HfSnO₄ (Cmmm) by HSE06 -> calculated least direct gap 4.12 eV, calculated band gap with spin-orbit coupling 4.12 eV